Simulation summary

## Sc-W co-doped Pbcn Hf0.5Zr0.5O2 (6.25 cat.% Sc, 3.12 cat.% W), zero external stress, random alloy modelled by one Zr15Hf14Sc2WO64 SQS
PBEsol results
remark: not checked against measurements
E − E_Pca2_1: 70.8 meV per formula unit

## Mn substituting for Ni at the coincidence interface of Si-terminated NiSi2(111) with Ti-terminated TiN(111), one solute atom per 0.88 nm², matched at 7:12 surface cells, rotated by 10.9°, TiN strained by -2.8% and -2.8%
RPBE results
remark: the same calculation in r2SCAN missed its lab check; an idealized interface, with no sites tried inside the TiN; the conductor would break within itself first
change in ideal work of separation per segregant atom, Rice-Wang thermodynamic model, segregant on the NiSi2 fracture surface (negative if embrittling): 0.08 eV

## interstitial H defect in the near-interface region of an amorphous SiO2/monolayer MoS2 stack, monolayer MoS2, 0.4 Å from interface 2, O CN = 1 at q = +1, S CN = 1 at q = -1
HISS results
remark: one site in one model; includes a wider rearrangement of the stack; the same calculation in HSE06 missed its lab check
effective correlation energy U_eff at charge state 0: 0.03 eV

## bulk GaP (F-43m) in which 3.12% of the gallium sites are occupied by thallium (impurity density 7.7×10²⁰ cm⁻³), periodic dopants in charge state q = 0, undoped lattice parameters from r2SCAN, w/o SOC
HSE06 on r2SCAN geometries results
remark: not checked against measurements
VBM shift upon doping, with host-core alignment: 0.037 eV
VBM spectral weight: 97 %
Tl share of the VB edge: 1.7 %
shift of the conduction band minimum on doping, referenced to the host atomic cores: 0.002 eV
Bloch spectral weight of the CB edge: 98 %
projection of the CBM state onto Tl: 2.9 %

## Al (Fm-3m), S_i defect, p(H2S) = p(H2) = 1 bar, assuming no compound formation
r2SCAN+rVV10 on rescaled r2SCAN geometries results
remark: not checked against measurements
log₁₀ solubility of S (S/host atomic ratio) at 100 °C: -31.1
log₁₀ solubility of S (S/host atomic ratio) at 400 °C: -18.3
log₁₀ solubility of S (S/host atomic ratio) at 800 °C: -12.2

## amorphous Ga-Zn-O with Ga:Zn = 1:2, O atom (bonded to 4 Zn; 3.39 Å from the defect) at an O vacancy (charge 0; the missing O was bonded to 1 Ga and 2 Zn; nearest metals Zn at 1.6 Å, Zn at 1.6 Å, Ga at 1.6 Å, Zn at 3.3 Å and Zn at 3.4 Å)
r²SCAN results
remark: such values missed their lab check; a learned potential made the glass
NQCC C_Q for ¹⁷O: 1.59 MHz
asymmetry η_Q of the quadrupole coupling tensor: 0.55

## ordered Ga0.5Al0.5Sb (P-4m2), H_Sb defect, ordered structure, atoms exchanged with the bulk elements
HSE06 results
remark: not checked against measurements
ΔH_f (E_F = E_VBM + E_g/2): 3.01 eV
stable charge state q at midgap E_F: 0.00 e
defect formation energy at the valence band maximum (q = +2): 2.41 eV
defect formation energy at the valence band maximum (q = 0): 3.01 eV
defect formation energy at the valence band maximum (q = -2): 4.32 eV

## reaction CO* → C* + O* on Al-terminated γ-TiAl(110) precovered with 17.5 Al per nm², lateral cell area: 1.37 nm²
optB88-vdW//rev-vdW-DF2 results
remark: not checked against measurements
ΔE_r (each adsorbed species calculated separately): -1.86 eV

## second transition state in the aqueous cleavage of the Si-O bond of SiH(SiH3)2-OH (a cluster model of silicon) by water (helped by H3PO4), 3 further explicit waters, etchant at 1 mol/L, associative path; at this point: Si-O breaks and H transfer
B3LYP-D4/C-PCM results
d(Si–O) for the bond to the leaving group: 2.298 Å
magnitude of the imaginary frequency ν‡: 91 cm^-1

## the reaction Co(CH2CHCH2)(CO)3(g) + 2 SiH3CH3(g) → CoSi2(s) + 5/2 C2H4(g) + 3 CO(g) + 7/2 H2(g)
rev-vdW-DF2 results
remark: this method missed its lab check, putting depositions too far uphill
E_elec(products) − E_elec(reactants): 2.81 eV
ΔG_rxn (200 °C, each gas at 1 bar): -1.23 eV
ΔG_rxn (300 °C, each gas at 1 bar): -1.97 eV
ΔG_rxn (400 °C, each gas at 1 bar): -2.72 eV

## Ir interstitial in a-HfAl2O5, for q = 0, averaged over cells with only the lowest-energy site of each counted
DD-PBE0 on r2SCAN geometries results
remark: not checked against measurements; a learned potential made the glass; the glass settled further in some cells
solution energy (atomic Ir reference): -2.49 eV

## monoclinic HfO2 (P21/c), Ca on Hf's site next to W on Hf's site, charge -1, spin 1/2, about C1 symmetry, nucleus: W with 7 O at 1.90 to 2.22 Å, part of the defect and with the most spin
HSE06 results
∫(ρ↑ − ρ↓) dV over the atom's Voronoi cell: 0.747 electrons
N_s↑ − N_s↓ in the atom's PAW sphere: 0.040 electrons
l = 1 component of the spin population in the atom's PAW sphere: 0.003 electrons
N_d↑ − N_d↓ in the atom's PAW sphere: 0.726 electrons
f-orbital spin population in the atom's PAW sphere: 0.001 electrons